First-principles data

An O atom (bonded to 4 In; 2.34 Å from the defect) at interstitial H (charge -1; as H on metal; nearest metals In at 1.8 Å, In at 1.9 Å, In at 2.9 Å, In at 3.2 Å and In at 3.3 Å) in amorphous ternary oxide containing indium and gallium in a mole ratio of 3 to 1 was studied in r²SCAN (remark: not checked against measurements; a learned potential made the glass; usually not the lowest form at this charge; without the cell's charged background, about 0.2 eV higher per unit of positive charge; with the core hole its sign may differ), where its O 1s binding energy shift in the initial-state approximation, relative to the O mean in the pristine film equals -0.50 eV and its initial-state contribution to the O 1s binding energy shift, referenced to the same atom with no defect present equals -0.16 eV. Within r²SCAN, an O atom (bonded to 3 Ga; 3.59 Å from the defect) at an O vacancy holding one H (charge +1; as H on metal; the missing O was bonded to 1 In, 1 Ga and 1 Zn; nearest metals Ga at 2.1 Å, Zn at 2.1 Å, In at 2.7 Å, Ga at 2.7 Å and Zn at 3.1 Å) in amorphous In-Ga-Zn oxide (In:Ga:Zn = 1:4:1) (remark: not checked against measurements; a learned potential made the glass; without the cell's charged background, about 0.2 eV higher per unit of positive charge; with the core hole its sign may differ) is found to have an O 1s binding energy shift in the initial-state approximation, relative to the O mean in the pristine film of 0.14 eV and an initial-state contribution to the O 1s binding energy shift, referenced to the same atom with no defect present of 0.17 eV.